| Formula | System | Method | Remark | Result |
|---|---|---|---|---|
| OH-terminated amorphous HfO2 (6.7 OH nm⁻²) | F atom (bonded to C, and to Hf of the surface) of intact adsorbed CHF3, coverage = 0.84/nm2 | r2SCAN+rVV10 | one small patch, and a learned potential made the glass | fluorine–carbon bond length 1.36 angstrom; r(F_ads–Hf_surf) 2.69 angstrom; height h above the top non-H atom of the adsorbate-free slab -1.2 angstrom |
| Si(100)-(2×1) with two Cl atoms per dimer, one at each end | F atom (in CF2; bonded to C; one of 2 alike) of reacted CF2 (inserted into a surface Si-Si bond), coverage = 0.85/nm2 | r2SCAN+rVV10 | other products may be lower | fluorine–carbon bond length 1.39 angstrom; height h above the top non-H atom of the adsorbate-free slab -0.1 angstrom |
| clean α-Al2O3(0001) slab | F atom (bonded to C, and to Al of the surface; one of 2 alike) of intact adsorbed hexafluoroacetylacetone (enol), coverage = 0.73/nm2 | r2SCAN+rVV10 | at best metastable, as a reacted form is lower; a bond of the surface opens | fluorine–carbon bond length 1.47 angstrom; r(F_ads–Al_surf) 1.98 angstrom; height h above the top non-H atom of the adsorbate-free slab 2.1 angstrom |